First-principles data

trigonal Y$_{3}$Co$_{2}$(0001) slab (#164), 11.6 Å thick layer by HSE06 → density of states within about 0.2 eV of the Fermi level 0.651 states/eV per atom